DFT results

Calculations on the (1 0 0) surface of SrPd2GaSn in P4/nmm (4.6 Å thick film) with LDA yield an E_vac − EF of 3.32 eV.
Calculations on La2Ir3Ni in R-3m with LAK (remark: doubtful: it includes the strain energy of another functional's geometry) yield an E_f of -0.69 eV/atom.
Calculations on Te incorporated on the Cl sublattice (Te(Cl)) in CdC4N2H4Cl2 in C2/m (substituted fraction x = 1/4) with GW (G0W0@r²SCAN) (remark: doubtful) yield a theoretical widest band gap in the vicinity of the Fermi level of 2.223 eV.
Calculations on a neutral missing Ge atom (V(Ge)) (next to 5 Ge, 3 Mo and 2 Ti) in TiMoGe4 in C2/m (36-atom host supercell, chemical potentials taken from the elemental phases) with r2SCAN yield a formation energy E_f of 1.90 eV.
Calculations on Ag incorporated on the Rh sublattice (Ag(Rh)) in W2RhCo in I4/mmm (substituted fraction x = 1/8) with r2SCAN yield a lattice parameter along the a axis of 3.792 Å, a lattice parameter c of 7.715 Å, an average of the 12 shortest interatomic distances from the doping site of 2.723 Å and a relative variation of the volume per atom of 0.585 %.
Calculations on Al substituting for Si in Ba2Ga3Si in Fmmm (1 in 4) with r2SCAN yield a substitution energy E_sub of 0.50 eV.
Calculations on a neutral Ti vacancy (site 3 of 3) in ZrTi5C6 in P-3m1 (48-atom cell, from the pure elements) with LDA (remark: doubtful: it includes the strain energy of another functional's geometry) yield a formation energy E_f of 9.78 eV.
Calculations on the (010) surface of VMoO5 in Cm (9.3 Å film) with MACE-MPA-0 (machine-learned potential) yield a surface energy σ of 0.53 J/m2.
Calculations on Co substituting for Rh (site 2 of 2) in NbRh in P2/m (1 in 12) with r2SCAN yield an electronic density of states near the Fermi level (within about 0.4 eV) of 0.911 states/eV per atom.
Calculations on Hf4SbAs2P in P-6m2 with vdW-DF3-opt1 yield an electronic density of states near the Fermi level (within about 0.2 eV) of 0.254 states/eV per atom.
Calculations on a substitutional Sc dopant (Sc(Au)) in body-centered cubic gold (substituted fraction x = 1/32) with HSE06 (remark: doubtful) yield a substitution energy E_sub of -2.50 eV.
With r2SCAN, we obtain for the (11-20) surface of Nb2CN in P3m1 (7.7 Å thick film) an avg. NN distance rNN of 2.099 Å, a slab thickness between the outermost nuclei of 6.407 Å and a shortest interatomic distance d_min of 2.017 Å.
With PBEsol, we obtain for Zn incorporated on the Ga sublattice (Zn(Ga)) in Ca2GaAl2 in C2/m (substituted fraction x = 1/6) a substitution energy E_sub of 0.50 eV.
Calculations on Y3RhO7 in C2221 with HSE06 yield a net magnetization of 0.18 μB per atom.
Calculations on neutral antisite Ga on the Al sublattice (Ga(Al)) in GaAlSeS in P-3m1 (cell size N_atoms = 32) with PBEsol+D3(BJ) yield a theoretical widest band gap in the vicinity of the Fermi level of 1.160 eV and a theoretical energy gap between occupied and unoccupied states of 1.160 eV.
With GW (G0W0@r²SCAN), we obtain for the (1 0 0) surface of Ba2SbSnP in P21/m (7.4 Å thick film) a theoretical minimum direct energy gap of 1.581 eV.
With rev-vdW-DF2, we obtain for K2TiBr4I2 in C2/m (remark: doubtful) a reciprocal of the direction-averaged inverse hole effective mass of 1.584 m₀.
Calculations on a neutral missing Sn atom (V(Sn)) in Zr2Sn in I4/mmm (cell size N_atoms = 27) with GAM (remark: doubtful: the average over energy may be far from the value at the Fermi level itself, and can even change the other way) yield an electronic density of states near the Fermi level (within about 0.4 eV) of 0.829 states/eV per atom.
With HSE06+D3, we obtain for a two-dimensional (2D) nanosheet of SiBiTe3 in P-31m (1 monolayer) an E_vac − E_VBM of 5.71 eV.
Calculations on the (11-20) surface of SrNiH6 in R-3m (4.7 Å thick film) with HSEsol+SOC yield a conduction band minimum below the vacuum level of 2.56 eV.
With r2SCAN, we obtain for Li incorporated on the Ga sublattice (Li(Ga)) in Cu6ZnGa in P-6m2 (substituted fraction x = 1/6) a lattice parameter along the a axis of 5.131 Å, a lattice parameter c of 4.196 Å, an average of the 12 shortest interatomic distances from the doping site of 2.568 Å and a relative variation of the volume per atom of -0.333 %.
Calculations on Se incorporated on the O sublattice (Se(O)) in Sn2OF5 in C2/m (substituted fraction x = 1/4) with HSE06 yield a theoretical widest band gap in the vicinity of the Fermi level of 3.525 eV and a theoretical energy gap between occupied and unoccupied states of 3.525 eV.
With r2SCAN, we obtain for Hf2NbSiC4 in Pmc21 an electronic density of states near the Fermi level (within about 0.4 eV) of 0.323 states/eV per atom.
Calculations on CaRhBi2 in P4/nmm with HISS yield an electronic density of states near the Fermi level (within about 0.4 eV) of 0.471 states/eV per atom.